Simulation summary

[r2SCAN with half a core hole] Ga2O3 with an amorphous structure, O atom (neighbours Ga at 1.83 Å (which has 4 O), Ga at 2.01 Å (5 O), Ga at 2.10 Å (5 O); 2.22 Å from the defect) at an O vacancy (charge +2; the missing O was bonded to 3 Ga; nearest metals Ga at 1.8 Å, Ga at 2.5 Å, Ga at 2.5 Å, Ga at 2.5 Å and Ga at 3.1 Å), spectral broadening 1 eV, measured ZnO peak used as the energy calibration standard (remark: such values missed their lab check; a learned potential made the glass; includes a lasting rearrangement of the glass): O K-edge onset energy (σ = 0.25 Mb) = 532.17 eV, O K-edge XAS intensity-weighted average energy (IWAE, 528–548 eV) = 538.74 eV, energy position of peak 1 of 4 in the O K-edge X-ray absorption near-edge structure = 534.6 eV, O K-edge XAS peak position (peak 2 of 4) = 538.6 eV, position of the 3rd of 4 oxygen K-edge X-ray absorption peaks = 540.5 eV, X-ray absorption peak energy E_p (O K edge, 4th of 4 peaks) = 543.4 eV
[transition-state theory on rev-vdW-DF2//r2SCAN+rVV10] H-Ge(111) surface with each top Ge atom singly terminated, etch step (*Ge)SiF3 → *GeF + SiF2(g) (SiF2 leaving), simulation cell of 1.25 nm² (remark: r2SCAN+rVV10 missed its lab check on barriers; the products lie above the transition state; the saddle may be that of another motion): log (base 10) of the elementary rate constant for barrier crossing, in 1/s, at a temperature of 25 °C = -26.9, log (base 10) of the elementary rate constant for barrier crossing, in 1/s, at a temperature of 250 °C = -9.2, log (base 10) of the elementary rate constant for barrier crossing, in 1/s, at a temperature of 600 °C = 0.3